bare Cu(111), Br atom (bonded to 3 Cu of the surface; one of 2 alike) of reacted GaBr3 (split into BrGa (on Cu) and 2 × Br (on Cu)), coverage 1.14 per nm² by r²SCAN on r²SCAN+rVV10 geometries (remark: other products may be lower) → Bader charge of Br (ground state) -0.44 e, Bader charge of Br (with the core hole, counting its charge) 0.03 e, adsorbate's gain of Bader electrons with the core hole (which overstates the charge transfer) 0.61
Ti5Si3 (P63/mcm), Br migration by the interstitial mechanism, at the highest saddle for diffusion along [001], Br next to 3 Ti by r²SCAN → Bader charge of Br -0.94 e, Bader volume of Br 20.8 Å³
adsorbate-free 4H-SiC(11$\bar{2}$0) surface, Br atom (bonded to Si of the surface) of reacted HBr (split into Br (on Si) and H (on C)), coverage 0.93 per nm² by r²SCAN on r²SCAN+rVV10 geometries (remark: other products may be lower) → Bader charge of Br (ground state) -0.71 e, Bader charge of Br (with the core hole, counting its charge) 0.03 e, adsorbate's gain of Bader electrons with the core hole (which overstates the charge transfer) 0.26